DFT results

| crystal | space group | case | functional | result |
|---|---|---|---|---|
| AlSiO3 | P-31m | - | r²SCAN | 1D u_rms(Al) at 298 K 0.059 angstrom; 1D u_rms(Si) at 298 K 0.054 angstrom; 1D u_rms(O) at 298 K 0.064 angstrom |
| CaGeO3 | C2/c | at 600 K | r²SCAN | phonon frequency at which cumulative κ_lat reaches 50% of the total 70 cm⁻¹; phonon frequency at which cumulative κ_lat reaches 90% of the total 284 cm⁻¹ |
| Mg2HgZnS4 | I-42m, No. 121 | at 300 K | r²SCAN | 3rd-order/2nd-order force ratio in percent for thermal displacements with classical statistics 23; four-phonon percentage of the total scattering rate of heat-carrying phonons 24; percentage of lattice thermal conductivity from wave-like tunnelling 4 |
| AgGeF5 | C2/c, No. 15 | - | r²SCAN | energy above hull (E_hull) 0.0 meV per atom; crystal binding energy relative to isolated atoms 3.84 eV per atom; mass density 4.40 g/cm3 |
| Ca2Ni3Cu | R-3m, No. 166 | - | r²SCAN | Drude plasma energy 3.6 eV; Fermi velocity vF (rms) 0.33 ×10⁶ m/s; N(EF) for both spins 0.72 per eV per atom; electron-phonon coupling strength 0.25; λtr 0.26; phonon energy at 50% of the integrated transport EPC strength λtr 18 meV |
| Y4Fe3B6 | C2/m, No. 12 | - | r²SCAN | centroid of the Y-projected phonon DOS 162 cm⁻¹; centroid of the Fe-projected phonon DOS 194 cm⁻¹; centroid of the B-projected phonon DOS 609 cm⁻¹ |
| Sr5Nb4O15 | P-3m1, No. 164 | mobile holes (h⁺) | r²SCAN + SOC | S (300 K, doping 1e+18 cm⁻³) 653 uV/K; S (300 K, doping 1e+19 cm⁻³) 457 uV/K; S (300 K, doping 1e+20 cm⁻³) 277 uV/K; S (300 K, doping 1e+21 cm⁻³) 151 uV/K |
| Mg2SeS | R-3m | - | r²SCAN | vibrational frequency with the highest IR intensity 207 cm⁻¹; highest infrared intensity among the vibrational modes 1366 km/mol; total integrated IR intensity 2070 km/mol; highest polar longitudinal optical phonon frequency 367 cm⁻¹ |